crystal	system	theory	remark	stable charge across the gap of ZnO [e]
interstitial H near the interface of amorphous Al2O3 on ZnO(11-20)	depth of 4.2 Å in amorphous Al2O3 from interface 2, 1 O neighbor(s) in charge state +1, 1 Al neighbor(s) in charge state -1	HSE06	one site in one model; shallow levels aren't counted; includes a wider rearrangement of the stack	1